{"compound": "rutile TiO2 with 2 B for Ti and 1 O vacancy in 8 formula units", "system": "lowest arrangement found, stress-free, space group P1, the ideal rutile cell's axes a ≤ b, single domain at 0 K and fixed strain", "method": "LDA", "remark": "the same calculation in r2SCAN+rVV10 missed its lab check; the rutile cell is probably only metastable; the cell is polar, so this may be a frozen ferroelectric's response; undoped rutile TiO2 comes out much too soft", "minimum principal static relative permittivity": 27.7, "intermediate principal static relative permittivity": 32.2, "largest eigenvalue of the static dielectric tensor": 39.6}
{"compound": "rutile-phase TiO2", "system": "epitaxial (111) film retaining 50% of the pseudomorphic strain on MoO2, space group C2/c, indexed on the ideal rutile cell with a ≤ b, monodomain, fixed strain, T = 0 K", "method": "r²SCAN+rVV10 with PBEsol's Born charges and ε∞", "remark": "this method missed its lab check; undoped rutile TiO2 comes out much too soft", "minimum principal static relative permittivity": 111, "intermediate principal static relative permittivity": 119, "largest eigenvalue of the static dielectric tensor": 250}
{"compound": "Al-doped anatase TiO2 with 2 Al substituting for Ti and 1 oxygen vacancy per 8 formula units", "system": "lowest arrangement found, (001) film at -2% biaxial strain, space group P1, the ideal anatase cell's axes a ≤ b, single domain at 0 K and fixed strain", "method": "r²SCAN+rVV10 with PBEsol's Born charges and ε∞", "remark": "this method missed its lab check; the anatase cell is partly reconstructed; functionals give different forms of the anatase cell", "minimum principal static relative permittivity": 20.6, "intermediate principal static relative permittivity": 21.1, "largest eigenvalue of the static dielectric tensor": 32.0}
{"compound": "perovskite-type LaScO3", "system": "(110)-oriented film under +2% biaxial strain, Pnma phase, pseudocubic axes with a ≤ b, single domain, constant strain, T = 0 K", "method": "r²SCAN+rVV10 with PBEsol's Born charges and ε∞", "remark": "not checked against measurements", "minimum principal static relative permittivity": 29.1, "intermediate principal static relative permittivity": 31.1, "largest eigenvalue of the static dielectric tensor": 34.1}
{"compound": "perovskite SrHfO3 with 1 Ga for Hf and 1 Ta for Hf in 8 formula units", "system": "lowest arrangement found, stress-free, space group P-1, pseudocubic axes a ≤ b ≤ c, single domain at 0 K and fixed strain", "method": "r²SCAN+rVV10 with PBEsol's Born charges and ε∞", "remark": "this method missed its lab check", "minimum principal static relative permittivity": 26.0, "intermediate principal static relative permittivity": 29.0, "largest eigenvalue of the static dielectric tensor": 37.9}
{"compound": "coherent periodic TiO2/ZrO2 multilayer in the anatase structure with (001)-oriented layers", "system": "2 and 2 cation planes in turn, stress-free, space group P21/m, the ideal anatase cell's axes a ≤ b, single domain at 0 K and fixed strain", "method": "PBEsol", "remark": "the same calculation in r2SCAN+rVV10 missed its lab check", "minimum principal static relative permittivity": 13.2, "intermediate principal static relative permittivity": 28.7, "largest eigenvalue of the static dielectric tensor": 43.7}
{"compound": "Ba-substituted perovskite SrTiO3 (4 Ba on Sr sites per 8 formula units)", "system": "one quasi-random cell, (110) film at +2% biaxial strain, space group Cc, pseudocubic axes a ≤ b, single domain at 0 K and fixed strain", "method": "LDA", "remark": "the same calculation in r2SCAN+rVV10 missed its lab check; for one orientation of the dopants; the cell is polar, so this may be a frozen ferroelectric's response; omits the quantum motion that keeps real SrTiO3 non-polar", "minimum principal static relative permittivity": 43.7, "intermediate principal static relative permittivity": 133, "largest eigenvalue of the static dielectric tensor": 176}
{"compound": "a (110) superlattice of rock-salt SrO and BaO", "system": "2 and 2 cation planes in turn, stress-free, space group Pmmn, pseudocubic axes a ≤ b, single domain at 0 K and fixed strain", "method": "r²SCAN+rVV10 with PBEsol's Born charges and ε∞", "remark": "not checked against measurements", "minimum principal static relative permittivity": 27.2, "intermediate principal static relative permittivity": 31.2, "largest eigenvalue of the static dielectric tensor": 36.1}
{"compound": "Ruddlesden-Popper Ca3Ti2O7", "system": "(001) film at 0% biaxial strain, space group Cmc21, the ideal Ruddlesden-Popper cell's axes a ≤ b, single domain at 0 K and fixed strain", "method": "r²SCAN+rVV10 with PBEsol's Born charges and ε∞", "remark": "this method missed its lab check; the cell is polar, so this may be a frozen ferroelectric's response", "minimum principal static relative permittivity": 25.9, "intermediate principal static relative permittivity": 96.7, "largest eigenvalue of the static dielectric tensor": 101}
{"compound": "oxygen-deficient Mg-doped rutile TiO2 (1 Ti-site Mg and 1 O vacancy in 8 f.u.)", "system": "single-domain (110) thin film coherent with RuO2, at 0 K and constant strain, energetically preferred among sampled configurations, P1 structure, axes a ≤ b of the rutile parent cell", "method": "r²SCAN+rVV10 with PBEsol's Born charges and ε∞", "remark": "this method missed its lab check; for one orientation of the dopants; the cell is polar, so this may be a frozen ferroelectric's response; undoped rutile TiO2 comes out much too soft", "minimum principal static relative permittivity": 66.9, "intermediate principal static relative permittivity": 93.4, "largest eigenvalue of the static dielectric tensor": 218}
{"compound": "rutile TiO2 with 1 Ti replaced by Al and 1 by Ta in a supercell of 8 formula units", "system": "clamped single-domain crystal at 0 K, lowest-energy atomic arrangement found, optimized at zero stress, space group Cm, referred to ideal rutile axes a ≤ b", "method": "PBEsol", "remark": "the same calculation in r2SCAN+rVV10 missed its lab check; the cell is polar, so this may be a frozen ferroelectric's response; undoped rutile TiO2 comes out much too soft", "minimum principal static relative permittivity": 101, "intermediate principal static relative permittivity": 105, "largest eigenvalue of the static dielectric tensor": 153}
{"compound": "La/Al co-doped SrTiO3 perovskite (1 La replacing Sr and 1 Al replacing Ti per 8 f.u.)", "system": "monodomain at 0 K and constant strain, one unstressed quasi-random configuration, SG P1, pseudocubic lattice parameters a ≤ b ≤ c", "method": "LDA", "remark": "the same calculation in r2SCAN+rVV10 missed its lab check; the cell is polar, so this may be a frozen ferroelectric's response; omits the quantum motion that keeps real SrTiO3 non-polar", "minimum principal static relative permittivity": 141, "intermediate principal static relative permittivity": 167, "largest eigenvalue of the static dielectric tensor": 278}
{"compound": "perovskite BaTiO3 supercell of 8 formula units with 1 Ti replaced by Mg and another 2 by Ta", "system": "single-domain Cm phase, lowest-energy configuration sampled, clamped at its stress-free lattice, 0 K, pseudocubic axes ordered a ≤ b ≤ c", "method": "LDA", "remark": "the same calculation in r2SCAN+rVV10 missed its lab check; the cell is polar, so this may be a frozen ferroelectric's response", "minimum principal static relative permittivity": 58.4, "intermediate principal static relative permittivity": 68.8, "largest eigenvalue of the static dielectric tensor": 87.6}
{"compound": "SrHfO3 perovskite (1 Ca_Hf + 1 O vacancy per 8 f.u.)", "system": "stress-free P1 cell, most stable ordering found, pseudocubic frame with a ≤ b ≤ c, single-domain state at 0 K, strain held fixed", "method": "LDA", "remark": "the same calculation in r2SCAN+rVV10 missed its lab check; the cell is polar, so this may be a frozen ferroelectric's response", "minimum principal static relative permittivity": 24.3, "intermediate principal static relative permittivity": 28.1, "largest eigenvalue of the static dielectric tensor": 38.0}
{"compound": "(Al + Cl)-doped rutile TiO2 (16-f.u. cell, 1 Ti replaced with Al, 1 O replaced with Cl)", "system": "clamped single-domain crystal at 0 K, lowest-energy atomic arrangement found, optimized at zero stress, space group Cm, referred to ideal rutile axes a ≤ b", "method": "r²SCAN+rVV10 with PBEsol's Born charges and ε∞", "remark": "this method missed its lab check; the rutile cell can't hold a distortion that may lower it; a very soft mode makes the permittivity uncertain along one axis; the cell is polar, so this may be a frozen ferroelectric's response; undoped rutile TiO2 comes out much too soft", "minimum principal static relative permittivity": 55.5, "intermediate principal static relative permittivity": 138, "largest eigenvalue of the static dielectric tensor": 550}
{"compound": "SrHfO3 perovskite (2 Ta_Hf + 1 Sr vacancy per 8 f.u.)", "system": "stress-free P1 cell, most stable ordering found, pseudocubic frame with a ≤ b ≤ c, single-domain state at 0 K, strain held fixed", "method": "PBEsol", "remark": "the same calculation in r2SCAN+rVV10 missed its lab check; the cell is polar, so this may be a frozen ferroelectric's response", "minimum principal static relative permittivity": 32.8, "intermediate principal static relative permittivity": 37.8, "largest eigenvalue of the static dielectric tensor": 41.9}